Calculated properties

Task: estimate the transition-state theory on rev-vdW-DF2//r²SCAN+rVV10 result for tricarbonyl(trimethylenemethane)ruthenium adsorbed on a full inhibitor layer of HCOOH (bound by HCOOH + NH2* → CHO2* + NH3; 4.3 per nm²), less one molecule per cell, on amorphous Si₃N₄ with 4.3 NH₂ and 4.3 NH per 100 Å² of surface (1.16 nm² supercell) (remark: not checked against measurements; one patch of a glass that a learned potential made; the slab has a lower form; with estimated vibrations).
Answer: log10 of the rate coefficient for molecular desorption in s⁻¹ at 150 °C 12.5

Task: estimate the transition-state theory on optB88-vdW//r²SCAN+rVV10 result for tricarbonyl(trimethylenemethane)ruthenium adsorbed on a full inhibitor layer of (dimethylamino)dimethyl(octyl)silane (bound by SiMe2(nOct)(NMe2) + H* → SiC10H23* + C2H7N; 0.7 per nm²) on methylated amorphous SiO₂ as a model for SiOCH, with 2.8 Si–CH₃ nm⁻² and 1.4 OH nm⁻² (1.45 nm² supercell) (remark: not checked against measurements; one patch of a glass that a learned potential made; the slab may have a lower form; with estimated vibrations).
Answer: log10 of the rate coefficient for molecular desorption in s⁻¹ at 150 °C 10.2, log10 of the rate coefficient for molecular desorption in s⁻¹ at 250 °C 11.6 and log10 of the rate coefficient for molecular desorption in s⁻¹ at 350 °C 12.6

Q: What does transition-state theory on r²SCAN+rVV10 give for tricarbonyl(trimethylenemethane)ruthenium adsorbed on a full inhibitor layer of trichloro(propyl)silane (bound by Si(nPr)Cl3 → SiC3H7Cl2* + Cl*; 2.0 per nm²) on clean (111) facet of Cu (1.48 nm² supercell) (remark: not checked against measurements; with estimated vibrations)?
A: The log10 of the rate coefficient for molecular desorption in s⁻¹ at 150 °C is 12.2.

Q: What does transition-state theory on ωB97M-V//r²SCAN+rVV10 give for SiH4 adsorbed on Si(100)-(2×1) with two H per dimer, one on each dimer atom (1.18 nm² supercell) (remark: not checked against measurements)?
A: The log10 of the rate coefficient for molecular desorption in s⁻¹ at 150 °C is 12.0, the log10 of the rate coefficient for molecular desorption in s⁻¹ at 250 °C is 12.4, the log10 of the rate coefficient for molecular desorption in s⁻¹ at 350 °C is 12.6 and the log10 of the rate coefficient for molecular desorption in s⁻¹ at 450 °C is 12.7.

Q: What does transition-state theory on optB88-vdW//r²SCAN+rVV10 give for tricarbonyl(trimethylenemethane)ruthenium adsorbed on a full inhibitor layer of ethanethiol (bound by EtSH → C2H5S* + ½ H2; 6.3 per nm²), less one molecule per cell, on clean (0001) facet of Ru (1.57 nm² supercell) (remark: not checked against measurements; with estimated vibrations)?
A: The log10 of the rate coefficient for molecular desorption in s⁻¹ at 150 °C is 12.5.

Q: What does transition-state theory on optB88-vdW//r²SCAN+rVV10 give for methoxo(methyl)bis(methylcyclopentadienyl)hafnium adsorbed on a full inhibitor layer of butylphosphonic acid (bound by BuPO3H2 → PC4H10O3* + ½ H2; 5.4 per nm²) on clean (110) facet of W (1.48 nm² supercell) (remark: not checked against measurements; with estimated vibrations)?
A: The log10 of the rate coefficient for molecular desorption in s⁻¹ at 150 °C is 10.4, the log10 of the rate coefficient for molecular desorption in s⁻¹ at 250 °C is 12.0 and the log10 of the rate coefficient for molecular desorption in s⁻¹ at 350 °C is 13.1.

Q: What does transition-state theory on rev-vdW-DF2//r²SCAN+rVV10 give for HfCl4 adsorbed on a full inhibitor layer of (dimethylamino)trimethylsilane (bound by SiMe3(NMe2) + H* → SiC3H9* + C2H7N; 2.7 per nm²) on amorphous Al2O3 with 7.2 OH per nm² (1.11 nm² cell) (remark: not checked against measurements; one patch of a glass that a learned potential made; the slab has a lower form; with estimated vibrations)?
A: The log10 of the rate coefficient for molecular desorption in s⁻¹ at 150 °C is 12.6.